Simulation summary

At the r²SCAN level, ZrCuSn in P6_3/mmc, hexagonal shows a n(Sn 5p) per atom summed over filled states of 3.2 and a barycentre of the filled part of the Sn 5p band referenced to the Fermi energy of -3.34 eV.

At the r²SCAN level, PtRhO4 in I41md shows a n(Pt 5d) per atom summed over filled states of 7.5, a barycentre of the filled part of the Pt 5d band referenced to the Fermi energy of -4.77 eV, a n(Rh 4d) per atom summed over filled states of 7.0, a barycentre of the filled part of the Rh 4d band referenced to the Fermi energy of -3.59 eV, a n(O 2p) per atom summed over filled states of 4.8 and a barycentre of the filled part of the O 2p band referenced to the Fermi energy of -4.73 eV.

At the r²SCAN level, BaPd2GaSn in P4/nmm, tetragonal shows a n(Ga 4p) per atom summed over filled states of 2.1, a barycentre of the filled part of the Ga 4p band referenced to the Fermi energy of -2.65 eV, a n(Sn 5s) per atom summed over filled states of 1.5, a barycentre of the filled part of the Sn 5s band referenced to the Fermi energy of -7.44 eV, a n(Sn 5p) per atom summed over filled states of 3.0 and a barycentre of the filled part of the Sn 5p band referenced to the Fermi energy of -2.57 eV.

At the r²SCAN level, Zr2CoCu in P4/mmm shows a n(Zr 4d) per atom summed over filled states of 3.2, a barycentre of the filled part of the Zr 4d band referenced to the Fermi energy of -2.20 eV, a n(Co 3d) per atom summed over filled states of 7.7, a barycentre of the filled part of the Co 3d band referenced to the Fermi energy of -2.57 eV, a n(Cu 3d) per atom summed over filled states of 9.6 and a barycentre of the filled part of the Cu 3d band referenced to the Fermi energy of -3.37 eV.

According to r2SCAN+rVV10, RbTl2In3Cl6 in C2/m, monoclinic has a n(Rb 4p) per atom summed over filled states of 6.0, an occupied Rb 4p band centre relative to the VBM of -10.19 eV, a n(Tl 6s) per atom summed over filled states of 1.9, an occupied Tl 6s band centre relative to the VBM of -4.04 eV, a n(Tl 6p) per atom summed over filled states of 0.8 and a n(In 5s) per atom summed over filled states of 1.9.

At the r2SCAN+U level, K2WF7 in C2/c shows a n(K 3p) per atom summed over filled states of 6.0, an occupied K 3p band centre relative to the VBM of -12.35 eV, a n(W 5d) per atom summed over filled states of 2.9, an occupied W 5d band centre relative to the VBM of -5.65 eV, a n(F 2p) per atom summed over filled states of 5.6 and an occupied F 2p band centre relative to the VBM of -4.73 eV.

According to r²SCAN, Ba3LaIn4 in P4/mmm, tetragonal has a n(Ba 5p) per atom summed over filled states of 5.9, a barycentre of the filled part of the Ba 5p band referenced to the Fermi energy of -14.11 eV, a n(La 5d) per atom summed over filled states of 2.2, a barycentre of the filled part of the La 5d band referenced to the Fermi energy of -1.85 eV, a n(La 4f) per atom summed over filled states of 0.1 and a barycentre of the filled part of the La 4f band referenced to the Fermi energy of -0.96 eV.

According to r²SCAN, ScNi5Sb in P4/mmm, tetragonal has a n(Sb 5p) per atom summed over filled states of 3.7 and a barycentre of the filled part of the Sb 5p band referenced to the Fermi energy of -4.40 eV.

According to r²SCAN, Pt5SiAs in P4/mmm, tetragonal has a n(As 4p) per atom summed over filled states of 3.2 and a barycentre of the filled part of the As 4p band referenced to the Fermi energy of -5.47 eV.

According to r²SCAN, Ta2Cu3Ge in P6_3/mmc, hexagonal has a n(Ge 4p) per atom summed over filled states of 3.3 and a barycentre of the filled part of the Ge 4p band referenced to the Fermi energy of -4.22 eV.

At the r²SCAN level, Mn2Ir5GeB2 in P4/mbm, tetragonal shows a n(Mn 3d) per atom summed over filled states of 5.5, a barycentre of the filled part of the Mn 3d band referenced to the Fermi energy of -3.25 eV, a n(Ir 5d) per atom summed over filled states of 8.0, a barycentre of the filled part of the Ir 5d band referenced to the Fermi energy of -3.90 eV, a n(Ge 4s) per atom summed over filled states of 1.3 and a barycentre of the filled part of the Ge 4s band referenced to the Fermi energy of -10.87 eV.

According to r²SCAN, Ta4C2AsP in P-6m2, hexagonal has a n(Ta 5d) per atom summed over filled states of 4.0, a barycentre of the filled part of the Ta 5d band referenced to the Fermi energy of -4.31 eV, a n(C 2p) per atom summed over filled states of 3.3, a barycentre of the filled part of the C 2p band referenced to the Fermi energy of -5.41 eV, a n(As 4s) per atom summed over filled states of 1.5 and a barycentre of the filled part of the As 4s band referenced to the Fermi energy of -12.45 eV.

According to r2SCAN+rVV10, TaNi2TeSe2 in P2_1/m, monoclinic has a n(Ni 3d) per atom summed over filled states of 8.8, a barycentre of the filled part of the Ni 3d band referenced to the Fermi energy of -1.94 eV, a n(Ta 5d) per atom summed over filled states of 4.0, a barycentre of the filled part of the Ta 5d band referenced to the Fermi energy of -3.22 eV, a n(Te 5s) per atom summed over filled states of 1.8 and a barycentre of the filled part of the Te 5s band referenced to the Fermi energy of -11.69 eV.

At the r2SCAN+rVV10 level, CsBiCd2Br8 in C2/m, monoclinic shows a n(Cs 5p) per atom summed over filled states of 6.0, an occupied Cs 5p band centre relative to the VBM of -6.77 eV, a n(Bi 6s) per atom summed over filled states of 2.0, an occupied Bi 6s band centre relative to the VBM of -9.60 eV, a n(Bi 6p) per atom summed over filled states of 2.0 and a n(Cd 4d) per atom summed over filled states of 10.

According to r²SCAN, Cu2GaAl2 in Pmmn, orthorhombic has a n(Al 3p) per atom summed over filled states of 2.3 and a barycentre of the filled part of the Al 3p band referenced to the Fermi energy of -4.24 eV.

At the r²SCAN level, Ti5Mo4Zn in P4/mmm, tetragonal shows a n(Ti 3d) per atom summed over filled states of 2.9, a barycentre of the filled part of the Ti 3d band referenced to the Fermi energy of -1.45 eV, a n(Mo 4d) per atom summed over filled states of 5.5, a barycentre of the filled part of the Mo 4d band referenced to the Fermi energy of -1.72 eV, a n(Zn 3d) per atom summed over filled states of 9.9 and a barycentre of the filled part of the Zn 3d band referenced to the Fermi energy of -7.20 eV.